Calculated properties

Formula & Case & Theory & Remark & Result \\
\hline
α-cristobalite SiO2(101) with 4.9 Si-H per nm² & etch step (*O)3SiH + HCl(g) → (*O)2SiHCl + *OH (HCl breaking the Si-O back bond), 1.63 nm² surface cell & HSE06-D3(BJ)//r²SCAN+rVV10 & - & theoretical pre-reaction bandgap of the thin slab with surface states 8.43 eV; highest occupied level of the slab relative to the vacuum level before reaction -8.94 eV; lowest unoccupied level of the slab relative to the vacuum level before reaction -0.51 eV; theoretical HOMO–LUMO gap of the thin slab at the transition state, including surface states 7.06 eV; theoretical band gap of the thin slab with adsorbed products, including surface states 7.75 eV \\
slab of Si(111) whose top-layer atoms are each capped with one H & etch step (*Si)3SiH + CF3(g) → (*Si)3Si• + CHF3(g) (CF3• taking H), 1.15 nm² surface cell & HSE06-D3(BJ)//r²SCAN+rVV10 & its k-points omit Γ, so the gap may be too wide & theoretical pre-reaction bandgap of the thin slab with surface states 1.85 eV; highest occupied level of the slab relative to the vacuum level before reaction -5.27 eV; lowest unoccupied level of the slab relative to the vacuum level before reaction -3.42 eV; theoretical band gap E_g of the thin slab after reaction (surface states included, any gas-phase product removed) 1.50 eV; E_HOMO − E_vac of the slab (after the step, any gaseous product desorbed) -5.30 eV; lowest unoccupied orbital energy ε_LUMO of the slab relative to E_vac (post-step, any volatile product removed) -3.79 eV \\